| Formula | Symmetry | Theory | Remark | Highest zone-center phonon [cm⁻¹] |
|---|---|---|---|---|
| 2H-CuScO2 | P63/mmc | DFT (r2SCAN) | without LO-TO splitting | 745 |
| lanthanum bismuth aluminum oxide LaBiAl₂O₆ | R3 | hybrid DFT (HSE06) | without LO-TO splitting | 761 |
| barium mercury oxide BaHgO₂ | R3̄m | r2SCAN+rVV10 | without LO-TO splitting | 650 |
| cesium thallium bismuth chloride Cs₂TlBiCl₆ | Fm3̄m | r2SCAN+rVV10 | without LO-TO splitting | 277 |